Simulation summary

monoclinic cadmium zinc telluride (Cd2ZnTe3) (space group Cc); r2SCAN+rVV10; rms displacement along one axis at 0 K (Cd): 0.048 Å; rms displacement along one axis at 0 K (Zn): 0.051 Å; rms displacement along one axis at 0 K (Te): 0.042 Å
hexagonal manganese molybdenum selenide (MnMoSe4) (space group P-6m2); r2SCAN+rVV10; rms displacement along one axis at 0 K (Mn): 0.043 Å; rms displacement along one axis at 0 K (Mo): 0.033 Å; rms displacement along one axis at 0 K (Se): 0.040 Å